{"formula": "gas-phase DEA channel GeH2(CH=CH2) + e⁻ → GeH2⁻ + C2H3", "xc": "CCSD(T)//ωB97X-D3(BJ)", "remark": "not checked against measurements", "thermochemical threshold energy at 0 K [eV]": 1.49}
{"formula": "gas-phase dissociative electron attachment e⁻ + MoCp(OH) → Mo(OH)⁻ + Cp", "xc": "r2SCAN-D4//ωB97X-D3(BJ)", "remark": "not checked against measurements", "thermochemical threshold energy at 0 K [eV]": 3.29}
{"formula": "gas-phase dissociative electron attachment e⁻ + ZrCp(NMe2)3 → ZrCp(NMe2)2 + NMe2⁻", "xc": "ωB97M-V//ωB97X-D3(BJ)", "remark": "not checked against measurements", "thermochemical threshold energy at 0 K [eV]": 3.07}
{"formula": "gas-phase ion-pair formation e⁻ + SiCl(OMe) → SiCl⁺ + OCH3⁻ + e⁻", "xc": "CCSD(T)//ωB97X-D3(BJ)", "remark": "not checked against measurements", "thermochemical threshold energy at 0 K [eV]": 10.60}
{"formula": "the gas-phase dissociative ionization e⁻ + Ir(allyl)(CO)2 → Ir(CO)2⁺ + allyl + 2 e⁻", "xc": "ωB97M-V//ωB97X-D3(BJ)", "remark": "not checked against measurements; a ground state's spin is unsure", "thermochemical threshold energy at 0 K [eV]": 11.83}
{"formula": "process OF(g) + e⁻ → O⁺(g) + F(g) + 2e⁻", "xc": "CCSD(T)//ωB97X-D3(BJ)", "remark": "not checked against measurements", "thermochemical threshold energy at 0 K [eV]": 15.62}
{"formula": "gas-phase dissociative electron attachment e⁻ + Se(NMe2)2 → Se(NMe2)⁻ + NMe2", "xc": "PBE0-D3(BJ)//ωB97X-D3(BJ)", "remark": "not checked against measurements", "thermochemical threshold energy at 0 K [eV]": 0.39}
{"formula": "the gas-phase dissociative electron attachment e⁻ + C2H3F → CHF=CH⁻ + H", "case": "parent molecule: fluoroethylene", "xc": "CCSD(T)//ωB97X-D3(BJ)", "remark": "not checked against measurements", "thermochemical threshold energy at 0 K [eV]": 3.35}
{"formula": "the gas-phase dissociative electron attachment e⁻ + ZnMe(vinyl) → Zn(vinyl) + CH3⁻", "xc": "r2SCAN-D4//ωB97X-D3(BJ)", "remark": "not checked against measurements", "thermochemical threshold energy at 0 K [eV]": 3.10}
{"formula": "gas-phase dissociative electron attachment e⁻ + MoMeF2 → MoF2⁻ + CH3", "xc": "PBE0-D3(BJ)//ωB97X-D3(BJ)", "remark": "not checked against measurements; a ground state's spin is unsure", "thermochemical threshold energy at 0 K [eV]": 1.23}
{"formula": "gas-phase dissociative electron attachment e⁻ + C5F10O → i-C3F7 + CF3CO⁻", "case": "parent molecule: perfluoro(3-methyl-2-butanone)", "xc": "PBE0-D3(BJ)//ωB97X-D3(BJ)", "remark": "not checked against measurements", "thermochemical threshold energy at 0 K [eV]": 1.71}
{"formula": "gas-phase negative ion formation via e⁻ + GeF3I → GeF3 + I⁻", "xc": "PBE0-D3(BJ)//ωB97X-D3(BJ)", "remark": "not checked against measurements", "thermochemical threshold energy at 0 K [eV]": -0.24}
{"formula": "gas-phase negative ion formation via e⁻ + TaF2Cl3 → TaF2Cl2 + Cl⁻", "xc": "B2GP-PLYP-D3(BJ)//ωB97X-D3(BJ)", "remark": "not checked against measurements", "thermochemical threshold energy at 0 K [eV]": 0.57}
{"formula": "dissociative electron capture by gaseous RuI2(CO)3 to give RuI(CO)3⁻ and atomic iodine", "xc": "r2SCAN-D4//ωB97X-D3(BJ)", "remark": "not checked against measurements", "thermochemical threshold energy at 0 K [eV]": -0.97}
{"formula": "the gas-phase dissociative electron attachment e⁻ + SiH2(OEt) → SiH(OEt)⁻ + H", "xc": "PBE0-D3(BJ)//ωB97X-D3(BJ)", "remark": "not checked against measurements", "thermochemical threshold energy at 0 K [eV]": 1.89}
{"formula": "the gas-phase dissociative electron attachment e⁻ + Ir(MeCp)(CO)2 → Ir(CO)2 + MeCp⁻", "xc": "B2GP-PLYP-D3(BJ)//ωB97X-D3(BJ)", "remark": "not checked against measurements", "thermochemical threshold energy at 0 K [eV]": 2.74}